Compound  Symmetry  Case  lab value  Theory  Remark  Result
ordered W0.5Mo0.5S2  P-6m2, #187  +1% biaxial strain parallel to (0001)  -  PBE+D3(BJ)  -  lattice constant a 3.183 angstrom; c 12.08 angstrom; calculated density 6.393 g/cm³; mean nearest-neighbor separation 2.410 angstrom; minimum distance from S to its nearest neighbors 2.407 angstrom; d_max from S to its first coordination shell 2.414 angstrom
AsGePPb  R3m, #160  -  -  PBE+D3(BJ)  doubtful  directional harmonic mean hole mass ⟨1/mh*⟩⁻¹ 0.402 m0
Ga4Se3S  -  sheet, +1% biaxial strain in its plane  -  DFT-PBEsol  -  mean nearest-neighbor separation 2.416 angstrom; geometric thickness (center to center of the outermost atoms) 4.831 angstrom; minimum distance from S to its nearest neighbors 2.372 angstrom; d_max from S to its first coordination shell 2.372 angstrom
Ti7C3N4  I4mm  -  -  DFT (r2SCAN)  -  volume per atom 10 Å^3/atom
NbO6Sr2Ti  P4/mmm, #123  at a pressure of 4 GPa  -  DFT-PBEsol  -  relative volume variation -2.037 %
Co2NiSi6  I4/mmm, #139  ε_biax = +2.4% in the (001) plane, all other strains zero  -  DFT-PBE  -  mean nearest-neighbor separation 2.351 angstrom; minimum distance from Ni to its nearest neighbors 2.383 angstrom; d_max from Ni to its first coordination shell 2.383 angstrom
In3AsSb2  P3m1  -  -  DFT-PBEsol  -  E_f -0.1 eV/atom
hexagonal NiSb  -  +1% biaxial strain parallel to (0001)  -  DFT (r2SCAN)  -  relative change in the (0001) interplanar spacing -0.842 %
CdS3SeZn3  R3m, #160  +2% biaxial strain parallel to (0001)  -  SevenNet-0 (machine-learned potential)  -  strain energy Es 6.307 meV/atom; average in-plane stress (tensile positive) 2.193 GPa
AlB2GaP4  Pmm2, #25  -  -  PBE+rVV10L  -  me* 0.72 m0
Sc2ReO5  P4/n  -  -  DFT-PBEsol  doubtful: the cell is unstable against strain in DFT  elastic stiffness coefficient c11 266.1 GPa; elastic stiffness coefficient c12 139.9 GPa; elastic stiffness coefficient c13 85.01 GPa; elastic stiffness coefficient c33 264.9 GPa; elastic stiffness coefficient c44 -231.8 GPa
cubic perovskite CsCdF3  Pm-3m  -  -  PET-MAD-S 1.6 (machine-learned potential)  -  E_f -2.8 eV/atom
Ga5P2As3  I-4m2  -  -  DFT (LDA)  -  volume per atom 21 Å^3/atom
BP  P-6m2  +1% biaxial strain in the (0001) plane  unstrained BP (zincblende, F-43m): electron mass = 0.67 m_e (300 K)  DFT (LDA)  -  me* 0.31 m0
CuTa  Pm-3m, #221  atoms initially in the CsCl-type arrangement  -  DFT-PBE  -  E_f 0.2 eV/atom
1T-Se2Ti  -  at a pressure of 2 GPa  -  vdW-DF-C09  -  average DOS within approximately ±0.2 eV of the Fermi level 0.289 states/eV per atom; mean Fermi speed 4.300 10⁵ m/s
ordered In0.75Ga0.25Se  P3m1, #156  -  -  PBE+D3(BJ)  -  frequency of the lowest Γ-point optical mode (negative values denote imaginary frequencies) 17.97 cm-1
LaBiAl2O6  R32  -  -  DFT-PBEsol  doubtful: it includes the strain energy of another functional's geometry  E_f -2.7 eV/atom
SnGeSi2O8  P1  +1.6% uniaxial strain along [001]  -  DFT-PBE  -  volume per atom 18 Å^3/atom
ordered Cd0.5Zn0.5Te  P-4m2, #115  -  -  DFT-PBE  -  volume per atom 32 Å^3/atom
Al3As5Ga3Sb  Cm, #8  ε_biax = +2% in the (001) plane, all other strains zero  -  PBE+D3(BJ)  -  me* 0.04 m0
BiGa2N3  P3m1  -  -  DFT (LDA)  doubtful  E_f -0.2 eV/atom
CrVO4-type O4PV  -  -2.25% biaxial strain parallel to (001)  -  DFT-PBEsol  -  net spin moment 0.3 μB per atom
GeMg2O6Ti  R3, #146  uniaxial strain ε = -1.6% along [0001]  -  MACE-MPA-0 (machine-learned potential)  -  strain energy Es 1.942 meV/atom; uniaxial tensile stress (negative in compression) -3.790 GPa